1. orthorhombic SiS2, ε_[100] = +3%, uniaxial: rVV10 (remark: doubtful: it relaxed to a cell whose proportions differ from the given one's by over 8%) energy relative to the unstrained structure 0.408 meV per atom, applied uniaxial stress (σ > 0 for tension) 0.179 GPa
2. GaBP2 (P3m1), +0.8% biaxial strain parallel to (10-10): DFT (PBEsol) energy relative to the unstrained structure 1.583 meV per atom, ⟨σ_∥⟩ (tension positive) 2.211 GPa
3. Sc2FeRuIn2 (Amm2), [100] axis strained by +3.6%, remaining dimensions unchanged: SOGGA energy relative to the unstrained structure 14.74 meV per atom, applied uniaxial stress (σ > 0 for tension) 7.481 GPa
4. LiAuH2 (R-3m), ε_[11-20] = -1%, uniaxial: DFT (PBEsol) energy relative to the unstrained structure 0.219 meV per atom, applied uniaxial stress (σ > 0 for tension) -0.512 GPa
5. InGaS3 (Cmc2_1), +0.75% biaxial strain parallel to (010): rVV10 energy relative to the unstrained structure 0.944 meV per atom, ⟨σ_∥⟩ (tension positive) 0.866 GPa
6. Zn4SSeTe2 (Cm), +3% uniaxial strain along [010], other dimensions held: DFT (r2SCAN) energy relative to the unstrained structure 6.626 meV per atom, applied uniaxial stress (σ > 0 for tension) 2.772 GPa
7. Cd3ZnO4 (P-43m), -1% biaxial strain in the (110) plane: MACE-MPA-0+D3(BJ) (machine-learned potential) energy relative to the unstrained structure 1.098 meV per atom, ⟨σ_∥⟩ (tension positive) -1.134 GPa
8. Cd2Hg2ZnS5 (R3m), -0.75% biaxial strain parallel to (0001): DFT (PBEsol) energy relative to the unstrained structure 0.820 meV per atom, ⟨σ_∥⟩ (tension positive) -0.737 GPa